DFT results

PET-OMat-S+D3(BJ) (machine-learned potential) run on TiSn2S6 (space group P-3m1, trigonal) finished: E_form = -0.80 eV atom⁻¹
PBE run on ordered Hf0.4Zr0.6O2 (space group I4/mmm, tetragonal), -0.5% (001) biaxial strain finished: conduction-band effective mass = 0.86 m_e